Simulation summary

Task: estimate the HSE12 result for the Zr2PtSi2 (100) surface (No. 71) (7.6-Å-thick slab).
Answer: work function 4.05 eV

Q: What does rev-vdW-DF2 give for a (101) film of TaAu (about 12 Å thick ({111} on the underlying cubic axes), with Nb for the outermost Ta)?
A: The work function is 4.79 eV.

Q: What does DFT (PBEsol) give for a (10-11) slab of Ta5Nb2Ni6 (thickness: approx. 8 Å, indexing: ordered cell)?
A: The work function is 4.37 eV.

Q: What does BEEF-vdW give for the (110) surface of ScPtCu (I4mm) (9.5 Å film)?
A: The work function is 4.07 eV.

Task: estimate the DFT (PBEsol) result for the RuCo2Ag (11-20) surface (No. 156) (6.6-Å-thick slab).
Answer: work function 4.52 eV

Q: What does MS0 give for a (001) film of Ti2Rh3 (about 8 Å thick)?
A: The work function is 4.32 eV.

Q: What does rev-vdW-DF2 give for a (001) slab of HfIn2 (~13 Å thick)?
A: The work function is 4.11 eV.

Task: estimate the vdW-DF2 result for the Ti2AgCu3 (11-20) surface (No. 156) (8.1-Å-thick slab).
Answer: work function 4.27 eV

Task: estimate the DFT-LDA result for the (10-10) surface of WTiC2 (P31m) (14.8 Å film).
Answer: work function 5.34 eV

Q: What does DFT (PBEsol) give for the ZrIrPtZn (100) surface (No. 119) (10.2-Å-thick slab)?
A: The work function is 4.33 eV.

Q: What does SOGGA give for the TaMn4Al3 (110) surface (No. 123) (10.6-Å-thick slab)?
A: The work function is 4.67 eV.

Task: estimate the DFT (PBEsol) result for the (010) surface of LiO3 (Imm2) (5.0 Å film) (remark: doubtful).
Answer: work function 6.22 eV

Task: estimate the HSE03+SOC result for a sheet of TaNbAgS4 (P3m1) (1 layer) (remark: doubtful).
Answer: work function 6.00 eV

Task: estimate the r2SCAN+rVV10 result for the AuCu2NiSn2 (100) surface (No. 12) (6.5-Å-thick slab).
Answer: work function 4.55 eV

Q: What does hybrid DFT (HSE06) give for the La4Ir2Rh (110) surface (No. 12) (12.2-Å-thick slab)?
A: The work function is 2.59 eV.

Task: estimate the DFT (PBEsol) result for a (10-10) film of Mg3Y2Au4 (about 8 Å thick (on the ordered crystal's own axes), with Cu for the outermost Au).
Answer: work function 3.39 eV